Simulation summary

## potassium calcium iodide (KCaI3) [P4/mbm]
PET-MAD-S 1.6 (machine-learned potential) results
shear modulus (Hill average): 7.79 GPa
Young's modulus (Hill average): 20.30 GPa
elastic constant C11: 23.83 GPa
elastic constant C12: 16.19 GPa
elastic constant C13: 8.73 GPa
elastic constant C33: 40.74 GPa